DFT results

formula; method; remark; result
hexagonal Zr(10-11)/hexagonal InGaO3(10-10) junction; r²SCAN+rVV10; this method failed a lab check: work of separation; interfacial work of separation 3.18 J/m2
I4/mmm Ba4As2O(001) on Ama2 Sr2GeSe4(010); r²SCAN+rVV10; -; "interfacial work of separation 0.53 J/m2; shortest interfacial contact distance 3.03 Å; interface dipole potential step ΔV 0.23 eV"